{"compound": "H_1 on clean RuO2(110)", "method": "r2SCAN+rVV10", "remark": "this method missed its lab check on barriers; the slab's magnetism may be an artefact", "E_a for hopping along the second-fastest diffusion direction [eV]": 2.307}